MgTe (R-3m) by rev-vdW-DF2 (remark: without LO-TO splitting) → maximum zone-center phonon frequency (no LO-TO splitting) 250 cm⁻¹
Mg2NiCu3 (R-3m), on the lattice of Mg2IrCu3 by r2SCAN → average nearest-neighbor distance 2.578 Å, average of the 12 shortest interatomic distances from the Ni site 2.700 Å